Calculated properties

| crystal | symmetry | case | theory | remark | result |
|---|---|---|---|---|---|
| MoI3 | Pmmn | Se_I (site 2 of 4), site fraction 1/24 | HSE | - | theoretical widest gap near the Fermi level 1.451 eV; theoretical gap between filled and empty levels 1.451 eV; net spin moment of the cell 1 μB |
| sodalite-type Ca4Al6O13 | - | Rh_Al, site fraction 1/12 | rev-vdW-DF2 | doubtful: it includes the strain energy of another functional's geometry | substitution energy 8.55 eV |